First-principles data

Y6N5F, (010) thin film, thickness ≈ 10 Å, indexed as {110} in the underlying cubic cell | rev-vdW-DF2 | work function φ 3.22 eV